DFT results

ωB97M-V//r2SCAN+rVV10 run on 4H-SiC(0001) with bilayer steps and an adsorbed H layer, reaction SiH4(g) + H* → SiH3* + H2(g) (exchange with a surface group; the molecule's Si atom gives one of its own H atoms to the leaving group, and takes the surface's) at a surface C atom at a step's edge, A = 2.62 nm² per surface cell (remark: not checked against measurements; a higher saddle may lie on the way; the saddle covers only a later part of the step; the saddle covers only part of the step) finished: ΔE‡_rev (adsorbed products) = 2.96 eV
r2SCAN run on amorphous multicomponent oxide with In, Ga and Zn cations in a mole ratio of 1:1:4, O atom (neighbours Ga at 1.87 Å (which has 4 O), Zn at 2.00 Å (4 O), Zn at 2.07 Å (4 O), Zn at 2.15 Å (4 O); 3.15 Å from the defect) at an O vacancy (charge +2; the missing O was bonded to 1 In, 1 Ga and 2 Zn; nearest metals Zn at 2.6 Å, In at 2.6 Å, Ga at 2.7 Å, Zn at 2.8 Å and Ga at 3.2 Å) (remark: such values missed their lab check; a learned potential made the glass) finished: ¹⁷O C_Q = -2.68 MHz, electric field gradient asymmetry parameter = 0.42
r2SCAN with half a core hole run on amorphous Ga₂O₃ (a-Ga₂O₃), O atom (neighbours Ga at 1.82 Å (which has 4 O), Ga at 1.87 Å (4 O), Ga at 2.11 Å (6 O)), non-defective cell, melt-quench realization 5, spectrum broadened by 1 eV, photon energies calibrated using the experimental ZnO peak (remark: not checked against measurements; a learned potential made the glass) finished: cross section at the 1st of 4 maxima in the O K-edge NEXAFS spectrum = 1.27 Mb, O K-edge XAS intensity at the top of peak 2 of 4 (as a cross section) = 0.93 Mb, O K-edge absorption cross section at the 3rd of 4 peaks = 0.97 Mb, O K-edge XAS peak cross-section (peak 4 of 4) = 0.44 Mb
rev-vdW-DF2//r2SCAN+rVV10 run on periodic bulk crystal of HfF₄ (space group C2/c), etch reaction HfF4(s) + 4 CH3SH(g) → Hf(SCH3)4(g) + 4 HF(g) (remark: only r2SCAN+rVV10 has a lab check's verdict) finished: overall reaction energy per removed atom = 5.56 eV
r2SCAN+rVV10//rev-vdW-DF2 run on surface reaction CH₃CC_ads → CH₂CC_ads + H_ads on RuAl(110), Al/Ru termination (remark: the same calculation in rev-vdW-DF2 missed its lab check; the slab's lower magnetic state isn't used) finished: ETS − EIS, with the adsorbed reactant as initial state = 0.70 eV
r2SCAN on r2SCAN+rVV10 geometries run on clean bixbyite In₂O₃(111) surface, surface In atom (bonded to 5 O, and to F of the adsorbate; 1.0 Å below the adsorbate-free surface's top heavy atom; one of 4 alike) beside reacted NF3 (split into NO (with O from the slab, on O) and 3 × F (on In)), coverage = 0.56/nm2 (remark: other products may be lower) finished: ground-state q_Bader(In) = 1.97 e, Bader charge on In in the core-hole state, including the charge of the hole = 2.40 e, CLS_max − CLS_min for In 3d5/2 over like atoms (initial state) = 0.47 eV
RPBE//rev-vdW-DF2 run on the reaction Al(N(CH3)2)2(dmap)* → Al(N(CH3)2)(dmap)* + N(CH3)2* on Al-terminated Ni2Al3(10-11), dmap: 1-dimethylamino-2-propoxide (remark: this method puts whole depositions too far uphill) finished: ΔEr (each adsorbed species calculated separately) = -0.66 eV
r2SCAN run on amorphous InGaO_x (In/Ga = 3/1), In atom (neighbours O at 2.10, 2.20, 2.20, 2.20 and 2.39 Å; H at 1.89 Å; nearest metal In at 3.04 Å; 1.89 Å from the defect) at an O vacancy holding one H (charge +1; as H on metal; the missing O was bonded to 3 In and 1 Ga; nearest metals In at 2.1 Å, In at 2.1 Å, Ga at 2.4 Å, In at 2.6 Å and In at 3.6 Å) (remark: such values missed their lab check, which had only other elements; a learned potential made the glass) finished: C_Q(¹¹⁵In) = -87 MHz, electric field gradient asymmetry parameter = 0.42
r2SCAN run on hexagonal MoC (molybdenum monocarbide) (space group P6̄m2, #187), interstitial cadmium (Cdᵢ) diffusion finished: Q_Bader(Cd), lowest-energy state = -0.02 e, m_Cd, lowest-energy state = 0 Bohr magnetons, ground-state relaxation volume = 21.4 Å^3, d_min(Cd-C) in the lowest-energy configuration = 2.07 Å, d_min(Cd-Mo) in the lowest-energy configuration = 2.34 Å
B3LYP-D4/C-PCM run on the second transition state in the aqueous cleavage of the Si-H bond of Si(GeH3)3-H (a cluster model of SiGe) by F⁻ with NH4⁺, 3 further explicit waters, etchant at 1 mol/L, its parts already together, associative path; at this point: Si-H breaks and H transfer finished: interatomic distance r(Si-H) for the bond to the departing group = 1.929 Å, absolute value of the imaginary frequency = 460 1/cm
DD-RSH-CAM + a hydrogenic model with r2SCAN's band mass run on luzonite-type Ga₀.₇₅Al₀.₂₅As, tellurium incorporated on the arsenic sublattice, alloy with an ordered atomic arrangement (remark: this method missed its lab check) finished: transition level ε(+1/0) measured from the VBM = 1.89 eV, transition level ε(+1/0) measured down from the CBM = 0.00 eV
r2SCAN run on diffusion of Zr along the fcc Al Σ5 (210)[001] symmetric tilt GB (remark: this method missed its lab check) finished: segregation energy referenced to the solute's lowest-energy site in bulk Al (negative values favor segregation) = -0.60 eV